Computed values

The V_N–H complex in Ti$_2$CN [I4$_1$/amd] was studied in RPBE on rescaled r2SCAN geometries (remark: not checked against measurements), where its log10 of the vacancy concentration per host atom required to trap 50% of the H at 100 °C equals -29.0, its log10 of the vacancy concentration per host atom required to trap 50% of the H at 400 °C equals -16.1 and its log10 of the vacancy concentration per host atom required to trap 50% of the H at 800 °C equals -10.2.

Within RPBE on rescaled r2SCAN geometries, H trapped at a vacancy of Ni in Ni2Al3 [P-3m1] (remark: not checked against measurements) is found to have a log10 of the vacancy concentration per host atom required to trap 50% of the H at 100 °C of -4.9, a log10 of the vacancy concentration per host atom required to trap 50% of the H at 400 °C of -3.0 and a log10 of the vacancy concentration per host atom required to trap 50% of the H at 800 °C of -2.2.